Q: What does r2SCAN+rVV10 shifted to the HSE06 gap give for NpCs2O2S2 (space group C2/m)?
A: The calculated onset above band gap is 0.29 eV, the onset of direct absorption at 10 per μm is 2.62 eV, the direct absorption at 589 nm is 0.00 per μm and the efficiency of an ideal solar cell 0.5 μm thick by direct absorption is 13.0 %.